{"compound": "Si₀.₅Ge₀.₅(100)-(2×1) with one H per dimer atom", "system": "etch step Cl2(g) → Cl (on a further Ge) + Cl (on a further Si), with the surface's Si-Ge parted (the first reaction of Cl2 near the Si-Ge dimer bond of (*Ge)2(*GeH)SiH), near the site: one Ge atom starts bonded to H at 1.54, Si at 2.40, Si at 2.41, Si at 2.44 Å, 1.22 nm² cell", "method": "r2SCAN+rVV10", "remark": "one random arrangement of the alloy", "Cl···Cl separation in the transition state, a bond that is broken [Å]": 2.26, "lower bound on the imaginary frequency of the first-order saddle point [1/cm]": 119}